We ran r2SCAN meta-GGA on K2NaPdF6 (I4/mmm) and found that its magnetic moment is 0.00 μB per atom. We ran r2SCAN meta-GGA on the Ce-Ni-Sn compound CeNi5Sn (P63/mmc, No. 194) and found that its magnetic moment is 0.00 μB per atom. We ran r2SCAN+U on indium chromium fluoride (In3CrF6) (Fm-3m, No. 225) and found that its magnetic moment is 0.00 μB per atom. When CH4EuNaO7P2 (P21/c, No. 14) is calculated with r2SCAN+rVV10, the magnetic moment is 0.38 μB per atom. When thallium copper titanium fluoride (TlCuTiF6) (P-31c, No. 163) is calculated with r2SCAN meta-GGA, the magnetic moment is 0.00 μB per atom. When TiFe4Ni15 (P4/mmm) is calculated with r2SCAN meta-GGA, the magnetic moment is 1.08 μB per atom. We ran r2SCAN+U on TlCaPuBr6 (P-31c) and found that its magnetic moment is 0.56 μB per atom. We ran r2SCAN+U on gallium niobium vanadium oxide (GaNbVO6) (P42nm, No. 102) and found that its magnetic moment is 0.00 μB per atom. We ran r2SCAN meta-GGA on manganese cobalt rhodium arsenide (Mn2CoRhAs2) (Pm, No. 6) and found that its magnetic moment is 1.11 μB per atom. When Ac2CrTeO8 (P-1, No. 2) is calculated with r2SCAN meta-GGA, the magnetic moment is 0.00 μB per atom. We ran r2SCAN+rVV10 on nickel chromium selenide (Ni2CrSe3) (P21/m, No. 11) and found that its magnetic moment is 0.00 μB per atom. When Sr2EuCu2RuO8 (P4/mmm) is calculated with r2SCAN+U, the magnetic moment is 0.00 μB per atom. When the W-Cr compound WCr (Imma, No. 74) is calculated with r2SCAN meta-GGA, the magnetic moment is 0.00 μB per atom. We ran r2SCAN meta-GGA on the V-Ni-Pd compound VNi4Pd2 (P1, No. 1) and found that its magnetic moment is 0.19 μB per atom. We ran r2SCAN meta-GGA on potassium platinum neptunium oxide (K2PtNp3O12) (R-3m, No. 166) and found that its magnetic moment is 0.06 μB per atom. When potassium iron plutonium sulfide (KFePuS3) (P21/m, No. 11) is calculated with r2SCAN+rVV10, the magnetic moment is 0.00 μB per atom.